* Zr$_{2}$Ta$_{3}$Ge$_{4}$ (100) (space group P2$_{1}$/c, #14), 13.0 Å thin film: MS-PBEl DOS near E$_{F}$ (about ±0.2 eV) 0.432 states/eV per atom